Computed values

1. amorphous InGaZnO4 generated with a cooling rate of 270 K/ps, Zn atom (bonded to 3 O at 1.90 to 1.95 Å), pristine structure from quench run 4: r²SCAN (remark: such values missed their lab check; a learned potential made the glass) quadrupole coupling C_Q of ⁶⁷Zn 50.2 MHz, field-gradient asymmetry η 0.17